With DFT (r2SCAN), we obtain for NiCuF8 (C2/c) a computed energy gap of 0.77 eV.
Calculations on MoAg2K8S8 (P2/c) with DFT (r2SCAN) yield a ΔH_f of -1.02 eV per atom.